Calculated properties

| Crystal | Space group | System | Method | Remark | Result | experimental value |
|---|---|---|---|---|---|---|
| tetradymite-type Sb2SeTe2 | R-3m | +3% biaxial strain in the (0001) plane | PBE+D3(BJ) | - | lowest optical phonon at the zone centre (negative if imaginary) 48.63 cm⁻¹ | - |
| CsBaI3 | Pm-3m | - | GGA-PBE | - | lowest optical phonon at the zone centre (negative if imaginary) -26.03 cm⁻¹; mean electronic relative permittivity 2.926; long-wavelength refractive index (mean over directions) 1.710; birefringence (extraordinary less ordinary index) 0.000 | - |
| Sr3GaNbO7 | #107 | - | MACE-MPA-0 (machine-learned potential) | - | lowest optical phonon at the zone centre (negative if imaginary) 61.41 cm⁻¹ | - |
| Hg6SSe2Te3 | #156 | - | PET-OMat-S (machine-learned potential) | - | lowest optical phonon at the zone centre (negative if imaginary) 14.10 cm⁻¹ | - |
| 2H-indium arsenide | - | +3% biaxial strain parallel to (0001), zero out-of-plane strain | PET-OMAD-S (machine-learned potential) | - | lowest optical phonon at the zone centre (negative if imaginary) 43.74 cm⁻¹ | - |
| SrAl2ZrO6 | R32 | - | SevenNet-l3i5 (machine-learned potential) | - | lowest optical phonon at the zone centre (negative if imaginary) -212.6 cm⁻¹ | - |
| Ag3NbS4 | P-43m | - | GGA-PBEsol | - | lowest optical phonon at the zone centre (negative if imaginary) 50.28 cm⁻¹ | - |
| Li2BiH5 | #87 | - | SevenNet-l3i5+D3(BJ) (machine-learned potential) | doubtful: it relaxed to a cell whose proportions differ from the given one's by over 8% | lowest optical phonon at the zone centre (negative if imaginary) -568.5 cm⁻¹ | - |
| CrMoN2 | #164 | - | BLYP | - | lowest optical phonon at the zone centre (negative if imaginary) 150.9 cm⁻¹ | - |
| lead iodide | - | free-standing 2D crystal, ε_biax = +1% in plane | CHGNet 0.3.0 (machine-learned potential) | - | lowest optical phonon at the zone centre (negative if imaginary) 21.25 cm⁻¹ | - |
| B27 titanium monosilicide | - | uniaxially strained by +3% along [010] | GGA-PBE | - | lowest optical phonon at the zone centre (negative if imaginary) 168.5 cm⁻¹ | - |
| Ge2BC2 | #139 | - | GGA-PBE | - | lowest optical phonon at the zone centre (negative if imaginary) -302.1 cm⁻¹ | - |
| ZrSnS4 | #10 | uniaxial [001] strain of +2%, laterally clamped | PET-OMAD-S+D3(BJ) (machine-learned potential) | - | lowest optical phonon at the zone centre (negative if imaginary) 57.27 cm⁻¹ | - |
| Ge3Si | #156 | - | GGA-PBE | - | lowest optical phonon at the zone centre (negative if imaginary) 60.69 cm⁻¹ | - |
| nickel disilicide | #225 | uniaxially strained by -3% along [001] | GFN1-xTB (tight binding) | - | lowest optical phonon at the zone centre (negative if imaginary) 161.7 cm⁻¹ | - |
| ZrSi2N4 | #160 | +3.6% (0001) biaxial strain | GGA-PBEsol | - | lowest optical phonon at the zone centre (negative if imaginary) -69.58 cm⁻¹; mean electronic relative permittivity 7.626; long-wavelength refractive index (mean over directions) 2.761; birefringence (extraordinary less ordinary index) 0.058 | - |
| SiGe | #164 | +3% (0001) biaxial strain | Tersoff (force field) | - | lowest optical phonon at the zone centre (negative if imaginary) 57.63 cm⁻¹ | - |
| Ge7Si | #38 | - | GFN1-xTB (tight binding) | - | lowest optical phonon at the zone centre (negative if imaginary) 48.78 cm⁻¹ | - |
| Hf3Ru2 | #176 | - | PET-MAD-S 1.6 (machine-learned potential) | - | lowest optical phonon at the zone centre (negative if imaginary) 14.62 cm⁻¹ | - |
| BeCd2HgSe4 | #6 | - | PET-OMAD-S (machine-learned potential) | - | lowest optical phonon at the zone centre (negative if imaginary) 25.46 cm⁻¹ | - |
| wurtzite aluminum phosphide | #186 | uniaxial [1-100] strain of +2%, laterally clamped | GGA-PBEsol | - | lowest optical phonon at the zone centre (negative if imaginary) 100.7 cm⁻¹; mean electronic relative permittivity 8.416; long-wavelength refractive index (mean over directions) 2.901 | unstrained AlP (cubic, F-43m): electronic permittivity 7.6; unstrained AlP (zincblende, F-43m): refractive index 3 (300 K) |
| orthorhombic iron disulfide | - | +2% (001) biaxial strain | r²SCAN | - | lowest optical phonon at the zone centre (negative if imaginary) 205.8 cm⁻¹ | - |
| PdTe2 | P-3m1 | +2.4% biaxial strain in the (0001) plane | GGA-PBEsol | - | lowest optical phonon at the zone centre (negative if imaginary) 71.31 cm⁻¹ | - |
| LiRuN | P63mc | - | GGA-PBEsol | - | lowest optical phonon at the zone centre (negative if imaginary) 51.33 cm⁻¹ | - |